DFT results

Compound	Symmetry	Method	rms vibrational amplitude of manganese along a single axis at T = 0 K [angstrom]	rms vibrational amplitude of cobalt along a single axis at T = 0 K [angstrom]	rms vibrational amplitude of rhodium along a single axis at T = 0 K [angstrom]	rms vibrational amplitude of germanium along a single axis at T = 0 K [angstrom]
MnCoRhGe (manganese cobalt rhodium germanide)	F-43m	r²SCAN	0.039	0.040	0.034	0.038